With DFT (r2SCAN), we obtain for an O atom (bonded to 2 In and 1 Ga; 3.78 Å from the defect) at an O vacancy (charge 0; the missing O was bonded to 2 In and 2 Ga; nearest metals In at 1.8 Å, Ga at 1.8 Å, In at 2.1 Å, Ga at 2.3 Å and Ga at 3.7 Å) in In-Ga-O in the amorphous phase (In:Ga at. ratio 2:1) (remark: not checked against measurements; a learned potential made the glass; with the core hole its sign may differ) an O 1s BE shift (initial state only) vs. mean O BE of the defect-free film of -0.35 eV and an initial-state O 1s core-level binding energy shift relative to the same atom in the defect-free structure of -0.23 eV.